Computed values

Sc-Co-Al compound Sc12Co6Al [Im-3]
functional: DFT (r2SCAN)
bulk modulus: 75 GPa

NaYMnWO6 [P2_1]
functional: r2SCAN+U
bulk modulus: 134 GPa

sodium palladium hydride (NaPd3H2) [P4/mmm]
functional: DFT (r2SCAN)
bulk modulus: 119 GPa

Hf-Ta-V compound HfTaV4 [F-43m]
functional: DFT (r2SCAN)
bulk modulus: 150 GPa

CuAlGeS4 [I-4]
functional: r2SCAN+rVV10
bulk modulus: 56 GPa

half-Heusler ScAuSn
functional: DFT (r2SCAN)
bulk modulus: 101 GPa

Co-Ni-Ga compound CoNiGa2 [Fm-3m]
functional: DFT (r2SCAN)
bulk modulus: 172 GPa

Tl2S3 (dithallium trisulfide) [Cc]
functional: r2SCAN+rVV10
bulk modulus: 26 GPa

strontium copper arsenide (SrCu6As4) [P-6m2]
functional: DFT (r2SCAN)
bulk modulus: 98 GPa

LiCa3RuO6 [R-3c]
functional: DFT (r2SCAN)
bulk modulus: 114 GPa

InS (indium(II) sulfide) [Pnnm]
functional: DFT (r2SCAN)
bulk modulus: 27 GPa

Ba-Sn compound BaSn [Cmcm]
functional: DFT (r2SCAN)
bulk modulus: 30 GPa